Ru(CH2CHCHCH2)(PhEt) adsorbed on Ru(10-15) precovered with 11.8 H per nm², 1.69 nm² cell, PhEt: ethylbenzene / rev-vdW-DF2 (remark: an adsorbate's ring lies on the surface, and has nearly left its metal) / shortest bond from adsorbate Ru to surface Ru: 2.55 angstrom / minimum bond length from adsorbed-species carbon to surface ruthenium: 2.18 angstrom / max. C-C bond length (adsorbate): 1.53 angstrom / maximum Ru-C bond length within the adsorbate: 2.29 angstrom / intra-adsorbate Ru–H bond length: 2.01 angstrom